First-principles data

According to ωB97M-V//ωB97X-D3(BJ), the gas-phase dissociative electron attachment e⁻ + BH3(NCMe) → BH2(NCMe) + H⁻ (NCMe: acetonitrile) (remark: not checked against measurements) has a thermochemical threshold at 0 K of 2.43 eV. At the ωB97M-V//ωB97X-D3(BJ) level, the gas-phase dissociative electron attachment e⁻ + SeMe(iPr) → SeMe⁻ + iPr (remark: not checked against measurements) shows a thermochemical threshold at 0 K of 0.81 eV. At the ωB97M-V//ωB97X-D3(BJ) level, the gas-phase dissociative electron attachment e⁻ + Zn(OMe) → Zn + OCH3⁻ (remark: not checked against measurements) shows a thermochemical threshold at 0 K of -0.40 eV. According to r2SCAN-D4//ωB97X-D3(BJ), the gas-phase dissociative electron attachment e⁻ + InMe(OH) → InMe + OH⁻ (remark: not checked against measurements) has a thermochemical threshold at 0 K of 0.97 eV. At the ωB97M-V//ωB97X-D3(BJ) level, the gas-phase dissociative electron attachment e⁻ + WO2(NH2)2 → WO(NH2)2 + O⁻ (remark: not checked against measurements) shows a thermochemical threshold at 0 K of 5.56 eV. According to r2SCAN-D4//ωB97X-D3(BJ), the gas-phase ion-pair formation e⁻ + InF3(NCMe) → InF3⁻ + MeCN⁺ + e⁻ (NCMe: acetonitrile) (remark: not checked against measurements) has a thermochemical threshold at 0 K of 10.25 eV. At the ωB97M-V//ωB97X-D3(BJ) level, the formation of the CO⁺/FeCl2(CO)2⁻ ion pair in electron collisions with free FeCl2(CO)3 molecules (remark: not checked against measurements; far from the other functionals; a ground state's spin is unsure) shows a thermochemical threshold at 0 K of 12.03 eV. According to ωB97M-V//ωB97X-D3(BJ), the gas-phase dissociative electron attachment e⁻ + Pt(CO)2(CNMe) → Pt(CO)2⁻ + CNMe (CNMe: methyl isocyanide) (remark: not checked against measurements) has a thermochemical threshold at 0 K of 0.31 eV.